| Crystal | Symmetry | Method | Result |
|---|---|---|---|
| N2O2Pt | R-3m | r2SCAN+rVV10 | first-neighbor distance r(N–N) 1.09 Å; minimum Pt–O interatomic distance 2.03 Å |
| Cu3Ga4NiY2 | P-4m2 | r2SCAN | minimum Cu–Ga interatomic distance 2.38 Å; minimum Ni–Ga interatomic distance 2.39 Å; minimum Y–Cu interatomic distance 3.11 Å |
| La2Au2Ga | P4/mbm | r2SCAN | first-neighbor distance r(Au–Au) 2.87 Å; minimum La–Au interatomic distance 2.99 Å; minimum Au–Ga interatomic distance 3.16 Å |
| In2Ga6Al | Cmmm | r2SCAN | first-neighbor distance r(Ga–Ga) 2.48 Å; minimum Ga–Al interatomic distance 2.66 Å; minimum In–Ga interatomic distance 2.94 Å |
| Co2SrZn9 | I4_1/amd | r2SCAN | minimum Co–Zn interatomic distance 2.48 Å; minimum Sr–Zn interatomic distance 3.31 Å |
| Cs2F12InMn3 | R-3m | r2SCAN+U | minimum Mn–F interatomic distance 1.99 Å; minimum In–F interatomic distance 2.08 Å; minimum Cs–F interatomic distance 3.29 Å |
| CuHf2Mo | P4/mmm | r2SCAN | minimum Hf–Mo interatomic distance 2.82 Å; minimum Hf–Cu interatomic distance 2.85 Å |
| Au4Ca3Ga4 | Immm | r2SCAN | minimum Au–Ga interatomic distance 2.61 Å; minimum Ca–Au interatomic distance 3.05 Å; minimum Ca–Ga interatomic distance 3.14 Å |
| C9H6IN | P2_1/c | r2SCAN+rVV10 | minimum C–H interatomic distance 1.08 Å; minimum C–N interatomic distance 1.31 Å; first-neighbor distance r(C–C) 1.37 Å; minimum C–I interatomic distance 2.11 Å |
| GaGdRh2Y | Imm2 | r2SCAN | minimum Rh–Ga interatomic distance 2.56 Å; minimum Gd–Rh interatomic distance 2.90 Å; minimum Y–Rh interatomic distance 2.91 Å |
| Li2AgPaSe4 | P2/m | r2SCAN | minimum Li–Se interatomic distance 2.67 Å; minimum Pa–Se interatomic distance 2.70 Å; minimum Ag–Se interatomic distance 2.79 Å |
| Sc4Ag | I4/mmm | r2SCAN | minimum Sc–Ag interatomic distance 2.95 Å; first-neighbor distance r(Sc–Sc) 3.27 Å |